MgAl2O4 spinel (#227), Bi on the Al site / DD-RSH-CAM / d_min(Bi–O), q = +2 2.03 Å / Bi off-site displacement, q = +2 0.01 Å / d_min(Bi–O), q = +1 2.15 Å / Bi off-site displacement, q = +1 0.01 Å / d_min(Bi–O), q = 0 2.25 Å / Bi off-site displacement, q = 0 0.00 Å